Calculated properties

Q: What does r²SCAN ΔSCF on r²SCAN+rVV10 geometries give for an S atom (bonded to Ti of the surface) of adsorbed atomic S on bare TiN(100) surface (coverage 0.86 × 10¹⁴ cm⁻²) (remark: not checked against measurements; a bond of the surface opens)?
A: The work-function-corrected S 2p3/2 binding energy shift vs. S with 2 bonded H neighbours in H$_2$S vapour (Φ of the adsorbate-free surface added) is -7.58 eV, the sulfur 2p3/2 chemical shift (initial-state part, relative to sulfur bonded to 2 H in H$_2$S vapour, after adding the work function of the surface without adsorbates) is -3.31 eV and the final-state (FS) term of the S 2p3/2 CLS (ref. S bound to 2 H in H$_2$S gas, adsorbate-free surface WF added) is -4.27 eV.

Task: estimate the r²SCAN ΔSCF on r²SCAN+rVV10 geometries result for an S atom (bonded to 4 Ta of the surface) of reacted H2S (split into S (on Ta) and 2 × H (on Ta)) on pristine Ta(110) (coverage 0.81 × 10¹⁴ cm⁻²) (remark: not checked against measurements; other products may be lower).
Answer: work-function-corrected S 2p3/2 binding energy shift vs. S with 2 bonded H neighbours in H$_2$S vapour (Φ of the adsorbate-free surface added) -3.86 eV, sulfur 2p3/2 chemical shift (initial-state part, relative to sulfur bonded to 2 H in H$_2$S vapour, after adding the work function of the surface without adsorbates) 0.44 eV and final-state (FS) term of the S 2p3/2 CLS (ref. S bound to 2 H in H$_2$S gas, adsorbate-free surface WF added) -4.30 eV

Q: What does HSE06 ΔSCF on r²SCAN+rVV10 geometries give for an S atom (bonded to H and C, and to Hf of the surface) of intact adsorbed BuSH on fluorinated monoclinic HfO2(-111), with 18.3 F per nm² (coverage 0.76 per nm²) (remark: not checked against measurements; the surface is metastable, as it has a lower form; a bond of the surface opens)?
A: The core-level S 2p3/2 binding-energy shift (relative to S bonded to H and C in gaseous BuSH) is 0.73 eV.